First-principles data

Formula  Symmetry  Theory  Remark  Result
Hf2V3Os  #166  WC  doubtful: the average over energy may be far from the value at the Fermi level itself, and can even change the other way  average DOS within approximately ±0.2 eV of the Fermi level 0.911 states/eV per atom
Mg2Au2Ga  #43  DFT-PBEsol  -  average DOS within approximately ±0.2 eV of the Fermi level 0.314 states/eV per atom; energy relative to the Immm phase 22.58 meV atom⁻¹